formula  symmetry  theory  remark  result
Zn2SnSe4  P-42m  r2SCAN+D3(BJ)-ATM  -  harmonic average of the effective mass of holes over crystal directions 0.328 m₀
BeZn2S3  Imm2, #44  vdW-DF3-opt2  -  harmonic average of the effective mass of holes over crystal directions 0.453 m₀; G_VRH 42.06 GPa; E_VRH 107.6 GPa; Poisson's ratio from the Hill-averaged bulk and shear moduli 0.280; longitudinal wave velocity of the polycrystalline aggregate 6.087 km/s
Li2AgAsS4  I-42m, #121  PBEsol  -  harmonic average of the effective mass of holes over crystal directions 1.326 m₀; G_VRH 13.74 GPa; E_VRH 37.12 GPa; second-order elastic constant C11 58.65 GPa; second-order elastic constant C12 41.94 GPa
Li3Ag2AuF6  C2/m, #12  r2SCAN  doubtful  harmonic average of the effective mass of holes over crystal directions 0.933 m₀